Computed values

CuGeIrS4 (Imma), holes / HSE06 + spin-orbit coupling / 300 K Seebeck coefficient when doped to 1e+18 carriers per cubic centimeter: 571 μV/K / 300 K Seebeck coefficient when doped to 1e+19 carriers per cubic centimeter: 375 μV/K / 300 K Seebeck coefficient when doped to 1e+20 carriers per cubic centimeter: 192 μV/K / 300 K Seebeck coefficient when doped to 1e+21 carriers per cubic centimeter: 67 μV/K
6R-CaSi2 (R-3m), conduction electrons / HSE06 + spin-orbit coupling / 300 K Seebeck coefficient when doped to 1e+21 carriers per cubic centimeter: -7 μV/K
NaCaIrH6 (F-43m), holes / HSE06 + spin-orbit coupling (remark: The holes are so heavy that they may hop rather than move in bands, which the calculation assumes) / 300 K Seebeck coefficient when doped to 1e+18 carriers per cubic centimeter: 855 μV/K / 300 K Seebeck coefficient when doped to 1e+19 carriers per cubic centimeter: 657 μV/K / 300 K Seebeck coefficient when doped to 1e+20 carriers per cubic centimeter: 458 μV/K / 300 K Seebeck coefficient when doped to 1e+21 carriers per cubic centimeter: 257 μV/K
Bi2Ba3O8 (R-3m), hole carriers / HSE06 + spin-orbit coupling / 300 K Seebeck coefficient when doped to 1e+18 carriers per cubic centimeter: 558 μV/K / 300 K Seebeck coefficient when doped to 1e+19 carriers per cubic centimeter: 362 μV/K / 300 K Seebeck coefficient when doped to 1e+20 carriers per cubic centimeter: 185 μV/K / 300 K Seebeck coefficient when doped to 1e+21 carriers per cubic centimeter: 88 μV/K